Calculations on the recoil ejection of HfF from the surface of reconstructed bare monoclinic HfO2(001) with O then replaced by 2 F at 0.9 per nm² (single trajectory, E_recoil = 18.98 eV, HfF with its bridging ligands kicked collectively along the outward normal, 5 Hf–O + 1 F–Hf bonds to the surface, Hf depth 1.20 Å below the top atom, cell area 1.06 nm², 0 K, leaving fragment = kicked atoms + ligands still attached − any lost) with r2SCAN molecular dynamics yield a normal kinetic energy of the departing fragment at 120.42 fs of 3.27 eV, a normal kinetic energy of the departing fragment at 151.15 fs of 2.29 eV, a normal kinetic energy of the departing fragment at 185.5 fs of 1.96 eV, a normal kinetic energy of the departing fragment at 226.62 fs of 1.35 eV and a normal kinetic energy of the departing fragment at 271.46 fs of 1.45 eV.